Computed values

According to transition-state theory on HSE06-D3(BJ)//r2SCAN+rVV10, the reaction O-H* + Ru(EtCp)2 → O-Ru(EtCp)* + EtCpH (Ru(EtCp)2 = bis(ethylcyclopentadienyl)ruthenium) at a full inhibitor layer of aniline (bound by aniline + OH* → C6H6N* + H2O; 4.5 per nm²) on amorphous Al$_{2}$O$_{3}$ with 7.2 OH/nm² (1.11 nm² cell, gas at 10 Pa) (remark: not checked against measurements; from a constrained structure, not a true saddle; one patch of a glass that a learned potential made; the slab has a lower form; with estimated vibrations) has a log10 of the rate constant of the reaction from the adsorbed state in s⁻¹ (250 °C) of -80.6.

At the transition-state theory with Eckart tunneling on PBE0-D3(BJ)//ωB97X-D3(BJ) level, the gas-phase protolysis Cu(acac)2 + HCl → Cu(acac)Cl + Hacac (Hacac: acetylacetone (enol), acac: acetylacetonate) (remark: the same calculation in ωB97M-V missed its lab check on rates) shows a log10 of the rate constant in cm³ molecule⁻¹ s⁻¹ (100 °C, high-pressure limit) of -16.6, a log10 of the rate constant in cm³ molecule⁻¹ s⁻¹ (200 °C, high-pressure limit) of -15.8, a log10 of the rate constant in cm³ molecule⁻¹ s⁻¹ (300 °C, high-pressure limit) of -15.3 and a log10 of the rate constant in cm³ molecule⁻¹ s⁻¹ (400 °C, high-pressure limit) of -14.9.